Calculated properties

At the GW (G0W0 from LDA) level, VFeSb [F-43m] (remark: doubtful: the gap is so narrow that the bands may be crossed or inverted) shows a calculated lowest direct bandgap of 0.499 eV. At the GGA-PBEsol level, tetragonal O3PbTi (+1% biaxial strain parallel to (001)) shows a calculated lowest direct bandgap of 1.962 eV. At the GGA-PBE level, Ni2PBr [R3m] shows a density ρ of 5.140 g/cm3, an average nearest-neighbour interatomic distance of 2.207 Å, a lattice constant a of 3.602 Å, a c-axis lattice parameter of 19.69 Å and a mean distance between the Ni site and its first-shell neighbors of 2.243 Å. According to GGA-PBEsol, PdNiSi2 [Pmn21] (-1.2% biaxial strain in the (010) plane) has a lattice constant a of 3.357 Å, a b of 5.424 Å, a c-axis lattice parameter of 5.751 Å, a density ρ of 7.017 g/cm3, an average nearest-neighbour interatomic distance of 2.324 Å and a shortest bond length from Ni to its first coordination sphere of 2.317 Å. At the SevenNet-l3i5 (machine-learned potential) level, InO3Sc [R-3c] (remark: without LO-TO splitting) shows a highest optical phonon frequency at Γ of 603 cm^-1. At the GGA-PBEsol level, NiRe5 [Cmmm] (under 7.5 GPa) shows a density ρ of 20.11 g/cm3, an average nearest-neighbour interatomic distance of 2.645 Å and a mean bond length between the Re site and its 14 nearest neighbours of 2.836 Å. According to r²SCAN, O8TiV2Zr [C222] (uniaxial [100] strain of -1%) has a net spin moment of 0.17 Bohr magnetons per atom. According to r²SCAN, Nb3Se8V [P3m1] (remark: doubtful: it includes the strain energy of another functional's geometry) has an E_f of -0.92 eV atom⁻¹. At the GGA-PBEsol level, Al4Ge4LuSr [P2/m] (+1.6% biaxial strain parallel to (001)) shows a calculated band gap of 0.00 eV. At the PBE+D3(BJ) level, Al2AsP [R3m] (+3.6% (0001) biaxial strain, out-of-plane dimension fixed) shows a calculated lowest direct bandgap of 1.675 eV. According to LDA, NbSe2Te2W [P3m1] has an average DOS within approximately ±0.2 eV of the Fermi level of 0.591 states/eV per atom. According to MACE-MPA-0 (machine-learned potential), a free-standing 2D crystal of SSeW (+1.5% equibiaxial in-plane strain) (remark: without LO-TO splitting) has a highest optical phonon frequency at Γ of 390 cm^-1. According to PET-MAD-S 1.6 (machine-learned potential), AlAs2Ga2Sb [P3m1] has an E_f of -0.40 eV atom⁻¹. According to GGA-PBEsol, SrCaF4 [R-3m] (-1.5% biaxial strain in the (0001) plane) has a lattice constant a of 3.901 Å, a c-axis lattice parameter of 19.59 Å, a density ρ of 3.929 g/cm3, an average nearest-neighbour interatomic distance of 2.372 Å, a shortest bond length from Ca to its first coordination sphere of 2.350 Å and a d_max from Ca to its first coordination shell of 2.375 Å. At the r²SCAN level, D023 Al3Hf (+2.25% (100) biaxial strain, out-of-plane dimension fixed) shows an average DOS within approximately ±0.2 eV of the Fermi level of 0.273 states/eV per atom, an energy difference ΔE with respect to the unstrained lattice of 14.18 meV atom⁻¹ and an average in-plane stress (σxx + σyy)/2 (tensile > 0) of 5.724 GPa. According to SCAN, S2Se2VW [P3m1] (+1% biaxial strain parallel to (0001)) has a net spin moment of 0.15 Bohr magnetons per atom. According to GGA-PBE, Sr3Ti2SnO9 [P4/mmm] (+3% biaxial strain in the (001) plane) has a strain perpendicular to the (001) plane of -1.620 %. At the r²SCAN level, Ge3Hf3N8 [Cc] shows an atomic volume of 14.5 Å3/atom. At the GGA-PBEsol level, Al4CuNi3 [R-3m] (-1% biaxial strain parallel to (0001)) shows a strain perpendicular to the (0001) plane of 0.504 %. According to GGA-PBE, As4GeSiSn [P2] (-1.5% biaxial strain parallel to (001)) has an atomic volume of 24.6 Å3/atom. At the GGA-PBE level, Cl2LaP2Ta [R-3m] (under 6 GPa) shows a lattice constant a of 4.725 Å, a c-axis lattice parameter of 19.65 Å, a density ρ of 5.936 g/cm3, an average nearest-neighbour interatomic distance of 2.567 Å, a shortest bond length from La to its first coordination sphere of 2.881 Å and a d_max from La to its first coordination shell of 3.070 Å. At the GGA-PBEsol level, Cu2F5Li [Cmcm] (uniaxial [001] strain of -1.2%) shows a lattice constant a of 3.847 Å, a b of 10.30 Å, a c-axis lattice parameter of 9.606 Å, a density ρ of 3.994 g/cm3, an average nearest-neighbour interatomic distance of 1.910 Å and a shortest bond length from F to its first coordination sphere of 1.876 Å. At the GGA-PBEsol level, Al2Ti [Immm] (at the lattice parameters of NiAl2) shows a calculated band gap of 0.00 eV. At the r²SCAN level, HfO4Si [P2_1/c] shows an electron effective mass of 1.37 m_e.